Calculated properties

AgAlSiSe$_4$ (I$\bar{4}$, #82), at 300 K | r²SCAN+rVV10 | median heat-carrier MFP 52 nm | median velocity of the phonons responsible for heat conduction 1.8 km s⁻¹ | median τ of heat-carrying phonons 26 ps
monoclinic Ga2S3 (Cc) | r²SCAN (remark: signs depend on the cell's orientation) | piezoelectric stress coefficient e$_{31}$ 0.06 C m⁻² | piezoelectric stress coefficient e$_{32}$ 0.10 C m⁻² | piezoelectric stress coefficient e$_{33}$ -0.05 C m⁻² | piezoelectric stress coefficient e$_{35}$ 0.01 C m⁻²